{"compound": "diamond cubic Si", "space_group": "Fd-3m", "system": "interstitial Ru, charge -1, spin 1/2, about D2d symmetry, nucleus: Si with 4 Si at 2.35 to 2.38 Å and 1 Ru at 2.68 Å, 2.68 Å from the atom with the most spin, mean of 2 alike", "method": "HSE06", "Voronoi spin population of the atom [electrons]": -0.004, "net s-electron spin within the atom's projector augmented-wave sphere [electrons]": 0.001, "spin-up minus spin-down p occupation in the atom's PAW sphere [electrons]": -0.002}